Crystal, Space group, Method, Result
PbBi6S10, "R-3m, rhombohedral", r2SCAN+rVV10, effective hole mass parallel to the ab plane 0.72 m0; hole effective mass along c 3.8 m0
Au6ZnBi, "P4/mmm, tetragonal", r2SCAN meta-GGA, Au 5d PDOS at EF (states/eV/Au atom) 0.10; Zn 3d PDOS at EF (states/eV/Zn atom) 0.007; Bi 6s PDOS at EF (states/eV/Bi atom) 0.036; Bi 6p PDOS at EF (states/eV/Bi atom) 0.77
K3Dy2TmSe6, "C2/m, monoclinic", r2SCAN+rVV10 shifted to the HSE06 gap, RI (long-wavelength limit) 2.28; high-frequency dielectric constant 5.18; index of refraction n for 589 nm light 2.41; zero-frequency electronic birefringence Δn(0) 0.122; birefringence Δn at 589 nm 0.167; Abbe no. 12
Y5Cu4In, "P4/mmm, tetragonal", r2SCAN meta-GGA, reflectivity at 450 nm 42 %; reflectivity at 550 nm 42 %; reflectivity at 633 nm 46 %; reflectivity at 650 nm 47 %